First-principles data

DFT (PBEsol) gives substitutional silicon on the phosphorus site in zinc blende AlP (charge state -1) a Si–Al interatomic distance (4 closest Al neighbours) of 2.38 angstrom and a Si–Al stretching force constant for the 4 nearest Al neighbors of 8.0 eV/Å².

RPBE ΔSCF on r2SCAN+rVV10 geometries predicts that a Br atom (bonded to Hf, and to 2 W of the surface; one of 2 alike) of intact adsorbed HfBr4 on bare W(110) (coverage 0.88 per nm²) (remark: not checked against measurements; at best metastable, as a reacted form is lower) has a Br 3d5/2 binding energy plus the adsorbate-free surface's work function minus the 3d5/2 binding energy of Br bonded to Hf in gaseous HfBr4 of -1.59 eV.

HSE06 hybrid DFT predicts that Al on Si's site next to interstitial C in diamond cubic Si (Fd-3m) (charge 0, spin 1/2, about C2v symmetry, nucleus: Si with 3 Si at 2.33 to 2.34 Å and 1 Al at 2.35 Å, 3.51 Å from the atom with the most spin, mean of 2 alike) has a net unpaired spin inside the atomic Voronoi polyhedron of 0.037 electrons, a s-orbital spin population in the atom's PAW sphere of 0.004 electrons and a site-projected net spin of p character (PAW sphere) of 0.015 electrons.

RPBE//rev-vdW-DF2 gives CO(ads) on δ-Ni2Si(100), Ni termination, axes chosen so that b < a < c (surface cell area 1.05 nm²) (remark: not checked against measurements; the surface itself rearranges; a forced packing, past saturation) an E_ads per adsorbate at 13.4 nm⁻² (average, negative = bound) of -0.28 eV and an E_ads per adsorbate at 14.3 nm⁻² (average, negative = bound) of -0.16 eV.

B2GP-PLYP-D3(BJ)//ωB97X-D3(BJ) predicts that the gas-phase dissociation GaCl2(OCH2CF3) → GaCl(OCH2CF3) + Cl (remark: not checked against measurements) has a bond strength (BDE, 0 K) of 4.19 eV.

rev-vdW-DF2 gives TiCl3 adsorbed on silicon-terminated C54-TiSi2(111) after deposition of 13.2 at./nm² of silicon (surface cell area 1.36 nm²) (remark: the search may have missed a lower arrangement of the layer) a d(Ti_ads–Si_surf), shortest of 2.69 angstrom and a longest Ti-Cl bond length in the adsorbate of 2.25 angstrom.

r2SCAN with HSE06 band edges predicts that substitutional magnesium on the zirconium site in monoclinic ZrO2 (P21/c) (μi = μi(pure element) for every species) (remark: not checked against measurements) has a midgap formation energy of 4.72 eV and a most stable charge state with the Fermi level at midgap of -2 e.

DD-PBE0 predicts that a-InGaZnO (In:Ga:Zn = 2:1:1) with one O atom replaced by F (averaged over sites, Fermi level at EC, chemical potentials from ½F2 and ½O2) (remark: a learned potential made the glass; not checked against measurements; some sites trap no further electrons) has an E_form, charge state +1 of -0.51 eV.

DD-r2SCAN predicts that substitutional vanadium on the silicon site in α-quartz SiO2 (net spin moment: 0 μB for charge +1, 1 μB for charge 0) has a ΔQ (+1/0) of 1.89 amu^½ Å and a maximum ionic displacement between the +1 and 0 charge states of 0.18 angstrom.

RPBE on r2SCAN geometries gives one impact of a neutral 48 eV Ar atom on graphite(0001) (incident along the normal, on a line that passes 0.70 Å from C at the top and 0.72 Å from C at the top, slab at 0 K, at the moment of the greatest force on the projectile) (remark: not checked against measurements; one trajectory, not a mean) a potential energy relative to the slab at rest and the projectile at infinity of 21.37 eV.

PBEsol ΔSCF on r2SCAN+rVV10 geometries gives a C atom (in C14H17Ru; bonded to 3 H and C; 4.9 Å above the adsorbate-free surface's top heavy atom) of reacted Ru(EtCp)2 (split into C14H17Ru (on Ir) and H (on Ir)) on uncovered (111) face of iridium (surface coverage 0.98 nm⁻²) (remark: not checked against measurements; other products may be lower; the hole is probably overscreened in this small cell; a charge-transfer final state, so the main line may lie higher) a core-level C 1s binding-energy shift (relative to C bonded to 3 H and C in gaseous Ru(EtCp)2, after adding the adsorbate-free surface's work function) of 0.70 eV.

r2SCAN on HSE06 geometries predicts that the fluorine–nitrogen complex (F_O–N_i) in monoclinic HfO2 (charge +1, spin 1/2, on the O site with 3 Hf at a mean 2.08 Å, about C1 symmetry, nucleus: Hf with 7 O at 2.04 to 2.31 Å and 1 N at 2.78 Å, 2.78 Å from the atom with the most spin) (remark: this charge is never the stable one) has a net unpaired spin inside the atomic Voronoi polyhedron of 0.003 electrons.

B2GP-PLYP-D3(BJ)//ωB97X-D3(BJ) gives the formation of the RuHCl⁺/H⁻ ion pair in electron collisions with free RuH2Cl molecules (remark: not checked against measurements; a species has a lower, rearranged form) a reaction threshold energy from thermochemistry at 0 K of 10.42 eV.

HSE06 on r2SCAN geometries gives InP (F-43m) with a substitutional bismuth concentration of 1.2×10²¹ cm⁻³ (6.25% of the phosphorus sublattice) (periodic dopant array, charge state q = 0, cell fixed to the undoped r2SCAN+rVV10 lattice, no SOC) (remark: not checked against measurements) an energy of the lowest VBM-derived level in the doped crystal relative to the undoped VBM of -0.692 eV, a lowest-sublevel spectral weight of the split valence band edge Ev of 13 %, a valence band edge shift due to doping (second split component from the bottom) of 0.207 eV and a spectral weight in the next-to-lowest level arising from valence band edge splitting of 85 %.

a collision-limit estimate on r2SCAN-D4//PBE0-D3(BJ) predicts that the gas-phase reaction Cr(CO)5(SMe2) → Cr(CO)4(SMe2) + CO (remark: not checked against measurements) has a log10 k∞ (s⁻¹), upper bound, 200 °C of -0.1, a log10 k∞ (s⁻¹), upper bound, 300 °C of 3.1 and a log10 k∞ (s⁻¹), upper bound, 400 °C of 5.3.

ωB97M-V//ωB97X-D3(BJ) gives gas-phase abstraction from TaCl5 by SiH3 to form TaCl4 and SiH3Cl (remark: this method missed its lab check on transition metals' reaction enthalpies; strong spin-orbit coupling is left out) a ΔH_rxn at 298 K of -120.2 kJ/mol, a reaction Gibbs free energy (T = 100 °C, p = 1 bar) of -126.9 kJ/mol, a reaction Gibbs free energy (T = 200 °C, p = 1 bar) of -128.3 kJ/mol, a reaction Gibbs free energy (T = 300 °C, p = 1 bar) of -129.6 kJ/mol and a reaction Gibbs free energy (T = 400 °C, p = 1 bar) of -130.8 kJ/mol.

HSE06 hybrid DFT gives an O2 molecule at an interstitial site in amorphous InGaZnO with an In:Ga:Zn ratio of 1:3:2 (at a site beside a void where it rests at charge 0 as a triplet O2 molecule, with O bonded to In at 2.39 Å, and O bonded to Zn at 2.41 Å) (remark: a learned potential made the glass; not checked against measurements, and a related check on crystals missed; one site in one model) a trap depth Ec − Et (0/2−) of 1.06 eV, a trap depth Ec − Et (0/−) of 1.26 eV and a trap depth Ec − Et (−/2−) of 0.86 eV.

r2SCAN+rVV10 predicts that the reaction PH3(g) → PH2* + H* (dissociative adsorption; PH2 goes to the Ga atom and H to the As atom) at two top atoms that surface each other across a trough (bare Ga and bare As) on clean (110)-oriented GaAs surface (1.35 nm² surface cell) has a zero-point vibrational contribution to the activation energy out of the adsorbed precursor state of -0.11 eV, a zero-point vibrational contribution to the energy of the activated complex, relative to the separated reactants of -0.04 eV, a change in zero-point energy on adsorption, before reaction of 0.08 eV and a ZPE contribution to the overall reaction energy, from the separated reactants to the product of 0.03 eV.

r2SCAN meta-GGA predicts that vanadium (V, which isn't a vacancy) on Al's site in wurtzite AlN (P63mc) (charge +2, atom: Al with 4 N at 1.87 to 1.98 Å, 3.1 Å from the defect) has a ground-state Bader charge of Al of 2.40 e and an Al Bader charge variation ΔQ with respect to the perfect lattice of 0.00 e.

r2SCAN meta-GGA predicts that substitutional oxygen on the nitrogen site in c-BN (charge state +1) has a q_Bader(B) averaged over 4 atoms 1.6 Å from the defect center of 2.23 e and a q_Bader(N) averaged over 12 atoms 2.5 Å from the defect center of -2.20 e.

ωB97X-D3(BJ) predicts that gaseous GaHI2⁻ (doublet, anion of: hydridodiiodogallium) has a R_Ga–H of 1.606 angstrom, a Ga–I interatomic distance (central atom to ligand) of 2.621 angstrom, an angle subtended at Ga by H and I of 107 deg and a θ_I-Ga-I of 107 deg.

CCSD(T)//ωB97X-D3(BJ) gives dissociative electron capture by In(OH)2 in the gas phase giving In(OH) + OH⁻ (remark: not checked against measurements) a reaction threshold energy from thermochemistry at 0 K of -0.08 eV.

rev-vdW-DF2//r2SCAN+rVV10 gives the reaction Zr(OCH3)2* + F* + CH3OH(g) → Zr(OCH3)3* + HF(g) at a top Zr atom (originally bonded to 6 F) on ZrF4(100) in the β phase (1.54 nm² surface cell) (remark: not checked against measurements; a state may be metastable) a reaction energy of ligand uptake of 0.48 eV.

rev-vdW-DF2 gives an adlayer of chd on Ru(10-15) (1.69 nm² cell, chd: 1,3-cyclohexadiene) (remark: a forced packing, past saturation) a surface work function at 3.5 adsorbates/nm² of 3.50 eV and an average Bader charge per adsorbate at a coverage of 3.5 nm⁻² of -0.44 e.

DD-PBE0 on HSE06 geometries predicts that the chlorine–hydrogen complex (Cl_C–H_i) in 4H-SiC (4H host, S = 1/2 center on the quasi-cubic carbon lattice site, net charge +1, near-C1 geometry) has a net unpaired spin on all carbon atoms combined of 0.25 electrons, a net unpaired spin on all chlorine atoms combined of 0.02 electrons, a net unpaired spin on all hydrogen atoms combined of 0.00 electrons and a net unpaired spin on all silicon atoms combined of 0.72 electrons.

LAK on r2SCAN geometries gives bulk SiGe (F-43m) in which 0.926% of the silicon sites are occupied by indium (impurity density 2.2×10²⁰ cm⁻³) (ordered alloy, periodic dopants in charge state q = 0, undoped lattice parameters from r2SCAN, w/o SOC) (remark: not checked against measurements) an energy of the lowest VBM-derived level in the doped crystal relative to the undoped VBM of -0.384 eV, a lowest-sublevel spectral weight of the split valence band edge Ev of 10 %, a valence band edge shift due to doping (second split component from the bottom) of 0.077 eV and a spectral weight in the next-to-lowest level arising from valence band edge splitting of 89 %.

LAK + Boltzmann transport with a constant mean free path predicts that L21 Ni2VGa (after r2SCAN structural relaxation) (remark: the same calculation in r2SCAN missed its lab check; the lattice has imaginary phonons at 295 K in one or more functionals) has a weak-field ordinary Hall coefficient at 295 K of 2.57 ×10⁻¹⁰ m³/C.

r2SCAN+rVV10 predicts that a 5-atom Au cluster on bare TaC(100) (lowest form found, unreacted with the surface) (remark: this method missed its lab check; a larger cell may hold a lower, longer shape) has a cluster binding energy per atom vs. separated adatoms on the surface (positive = bound) of 0.31 eV, an energy required to detach a single atom from the cluster onto the bare surface as an isolated adatom of 0.37 eV, an energy per atom relative to the bulk metal of 0.59 eV, a binding energy per atom relative to free atoms (positive = bound) of 3.23 eV and a fragmentation energy into adsorbed clusters of 3 and 2 atoms of 0.81 eV.

r2SCAN meta-GGA gives Ce:HfO2 (tetragonal P42/nmc, 12.5 cat.% Ce, clustered on adjacent cation sites) (Hf28Ce4O64 supercell, zero stress) (remark: the same calculation in r2SCAN+rVV10 missed its lab check; the tetragonal cell is distorted, and is tetragonal only on average; the cell is held, and may deform if free; functionals disagree widely) a mean static k value at fixed strain of 29.8, a lowest principal static dielectric constant at constant strain of 21.0, a median principal value of the static relative permittivity tensor, constant strain of 31.7 and a largest principal static dielectric constant at fixed strain of 36.7.

r2SCAN+rVV10//rev-vdW-DF2 predicts that SiF3 adsorbed on Si-terminated NiSi2(111) (remark: the same calculation in rev-vdW-DF2 missed its lab check) has a formation energy referenced to gas-phase HF, SiH4 and H2 of -4.76 eV.

r2SCAN on r2SCAN+rVV10 geometries predicts that two Sc atoms substituting for Ga, paired, at the 180° domain wall on (21-30) in wurtzite GaN (IDB* domain wall, kink-to-kink distance 2½ cells, step carried by the kinks already present, charge 0, two-site defect at (0.333, 0.667, 0) and (-0.667, -0.333, 0) of the nonpolar parent unit cell, planar defect density of 1 per 87 Å² of wall) (remark: not checked against measurements) has a binding energy of the defect to the domain wall, positive for attraction of 0.109 eV and an absolute energy difference between the two domains of 0.000 eV.

r2SCAN meta-GGA predicts that oxygen vacancy with incorporated sulfur near the interface between amorphous Al2O3 and the amorphous InGa3Zn2O8 beneath it (a-Al2O3 side of interface 1, d = 0.7 Å) (remark: one site in one model; the glass itself may hold the carrier; includes a wider rearrangement of the stack; an unsure charge correction; its depth differs with its charge; the same calculation in HSE06 missed its lab check) has an ε(+3/+2) − E_VBM, a-InGa3Zn2O8 of 0.40 eV.